crystal & symmetry & case & theory & mean density of states in a window of roughly ±0.2 eV centred on E$_{F}$ [states/eV per atom] \\
\hline
rhombohedral Si$_{2}$S$_{3}$ & R-3m & - & r²SCAN+rVV10+SOC & 0.167 \\
tetragonal Ti$_{2}$ZrZn$_{3}$ & P4/mmm & at the lattice parameters of Ti$_{2}$NbZn$_{3}$ & HSE06 & 0.675 \\